DFT results

| Formula | Symmetry | Case | Functional | Result |
|---|---|---|---|---|
| beta-Na2NpO4 | - | - | r²SCAN+U | total magnetic moment per atom 0.00 μB per atom |
| monoclinic Nb6C5 | C2/m | compare: mixture | RPBE against the same mixture relaxed again | RPBE reaction energy for formation from the competing phases -68 meV/atom |
| CaMg24Zn7Te32 | P-43m | - | HSEsol | ΔE_f -0.92 eV atom⁻¹ |
| CdIn4Sb4Se | R3m | - | the study of doping limits (r²SCAN+rVV10, against HSE06's band edges) | depth of the n-type pinning level below the bottom of the conduction band -0.36 eV; p-type dopability limit above the valence band edge -0.18 eV; lower of the two doping limits, each measured into the gap from its band edge -0.36 eV |